| crystal | system | theory | remark | log10 of the reactive sticking coefficient at 300 °C, neglecting site blocking by the layer |
|---|---|---|---|---|
| H2O* → OH* + H* on Mo(110) already carrying 10.7 × 10¹⁴ O adatoms/cm² | 1.12 nm² surface supercell | harmonic transition-state theory on r2SCAN+rVV10//rev-vdW-DF2 | the same calculation in rev-vdW-DF2 missed its lab check on clean surfaces' barriers; the layer has a lower arrangement that the search missed; counts from the reactant's rearranged layer; any barrier to entering the layer is left out | -1.4 |